Computed values

Formula & Symmetry & Method & Centre of gravity of the occupied Fe 3d states with respect to the Fermi energy [eV] & Centre of gravity of the occupied Ni 3d states with respect to the Fermi energy [eV] & Centre of gravity of the occupied Rh 4d states with respect to the Fermi energy [eV] \\
\hline
FeNiRh4In2 & P4/mmm & DFT-r2SCAN & -4.08 & -2.48 & -2.62 \\